At the vdW-DF2 level, KTaO$_3$ [#221] (remark: the highest polar mode's) shows a TO phonon at Γ of 502 cm⁻¹.
Experiment gives AlSb (F-43m) a zone-centre TO phonon of 319 cm⁻¹ (zincblende). According to DFT (LDA), AlSb has a TO phonon at Γ of 316 cm⁻¹.
When BaO (Fm-3m) is measured, the zone-centre TO phonon is 4.32 THz (rock salt, 300 K, inelastic neutron scattering). According to PET-OMAD, harmonic, on a structure that the potential relaxed and DFT didn't, rock-salt BaO [Fm-3m] has a TO phonon at Γ of 87.5 cm⁻¹.
Experimentally, KF (Fm-3m) has a zone-centre TO phonon of 191 cm⁻¹ (300 K, absorption spectra). According to r2SCAN+rVV10, B1 KF has a TO phonon at Γ of 204 cm⁻¹.
According to PBE+D3, K$_4$Nb$_6$O$_{17}$ [#33] (remark: the highest polar mode's) has a TO phonon at Γ of 900 cm⁻¹.
At the r2SCAN+D3 level, tellurantimony (Sb$_2$Te$_3$) (remark: the highest polar mode's) shows a TO phonon at Γ of 156 cm⁻¹.
At the r2SCAN+D4 level, cubic SiP$_2$O$_7$ [#205] (remark: the highest polar mode's) shows a TO phonon at Γ of 1228 cm⁻¹.
Experimentally, RbBr (Fm-3m) has a zone-centre TO phonon of 88 cm⁻¹ (infrared reflectivity oscillator fit). According to BEEF-vdW, rock-salt RbBr [#225] has a TO phonon at Γ of 78.6 cm⁻¹.